Simulation summary

According to GAM, CsNO2 in C2 has a formation enthalpy of -0.88 eV atom⁻¹. In the lab, CsNO2 (cubic, Pm-3m) shows a formation enthalpy of -369.4 kJ/mol (298 K).
According to MACE-MPA-0 (machine-learned potential), Na2TlPO4 in I-42m has a formation enthalpy of -2.09 eV atom⁻¹.
At the rev-vdW-DF2 level, ZrRhPdAl in F-43m (remark: doubtful: it includes the strain energy of another functional's geometry) shows a formation enthalpy of -0.83 eV atom⁻¹.
At the LDA level, ordered Mg0.25Zn0.75O in P-4m2 shows a formation enthalpy of -2.00 eV atom⁻¹.